BeNaN [No. 194] by r²SCAN => compression modulus 107 GPa
GaCdCuS3 [No. 8] by r²SCAN => electronic dielectric permittivity ε_el (r2SCAN meta-GGA) 7.17
UY2N3 [No. 71] by r²SCAN => E_form -1.82 eV per atom
HgCu2GeSeS3 [No. 8] by the study of doping limits (r2SCAN, against HSE06's band edges) => n-type Fermi-level pinning position below the conduction band edge 0.14 eV, p-type doping limit relative to the valence band maximum 0.18 eV
Al3SbI6 [No. 8], point defect Be(Al) by r2SCAN+rVV10, against HSE06's band edges => energy of the defect's acceptor level (E_VBM = 0) 0.46 eV, deepest defect level measured from the nearest band edge 0.46 eV, acceptor-related photoluminescence band maximum ħω_max 1.07 eV, defect capture barrier E_b (classical) 0.57 eV
K2Y3Cu4Sn4 [R-3m] by r2SCAN+rVV10 => E_form -0.47 eV per atom
InAsS [P3m1] by the study of doping limits (r2SCAN+rVV10, against HSE06's band edges) => p-type doping limit relative to the valence band maximum -0.93 eV
Zr2RbOTe2 [No. 123], (0 0 1) facet by the study of adsorption in BEEF-vdW (on RPBE's structures) => σ_BEEF-vdW(ΔE_ads(O)) 0.28 eV, standard deviation σ_BEEF of the binding energy of adsorbed H2O 0.16 eV, standard deviation of E_ads(O) − E_ads(H2O) over the BEEF-vdW ensemble 0.25 eV
AsTeSe2 [P1] by r²SCAN => electronic dielectric permittivity ε_el (r2SCAN meta-GGA) 7.66
TaInO3 [No. 227], (3 1 1) facet by r²SCAN => surface formation energy 0.95 J/m^2
Cu2HfCl6 [R-3] by HSE06+D3 => E_form -1.41 eV per atom
As4S29 [No. 1] by r2SCAN+rVV10 => E_form -0.03 eV per atom
IrSnI5 [No. 4] by r²SCAN => volume per atom 42.5 Å³/atom
La3AsTe3 [No. 214] by r2SCAN+rVV10 => D_calc 5.63 g/cm^3, formation energy ΔE_cp relative to the most competing phases 89 meV atom⁻¹, crystal binding energy relative to isolated atoms 5.10 eV per atom
Ga3Fe4Ag5Se12 [No. 1] by r²SCAN => net magnetization 0.00 μB/atom
Bi2HfS5 [Pnma] by r2SCAN+rVV10 (remark: with spin-orbit coupling) => formation energy ΔE_cp relative to the most competing phases 33 meV atom⁻¹
Be4Cu2PtIr [No. 139], (0 0 1) facet by r²SCAN => work function φ 4.62 eV
Au3Pt2GeTe12 [No. 10] by r2SCAN+rVV10 => volume per atom 26.2 Å³/atom
In7TlP8 [No. 216] by G0W0 with spin-orbit coupling => theoretical E_gap 1.05 eV
Bi3Pd [No. 13] by r²SCAN => D_calc 10.99 g/cm^3, formation energy ΔE_cp relative to the most competing phases 44 meV atom⁻¹, crystal binding energy relative to isolated atoms 2.85 eV per atom, electronic density of states at the Fermi level N(E_F) 0.42 per eV per atom
Zr3GeC2 [P63/mmc], (0001) surface by r²SCAN => surface formation energy 2.21 J/m^2
MoCa3O6 [No. 146], (2-1-16) facet by r²SCAN => surface formation energy 1.04 J/m^2
ordered K1.75Na0.25Sn2O3 [No. 155] by HSE => E_form -1.41 eV per atom
Li2PbTeO6 [R-3], (01-12) surface by r2SCAN+rVV10 => ionization potential (semilocal DFT) 7.19 eV, χ (semilocal DFT) 5.60 eV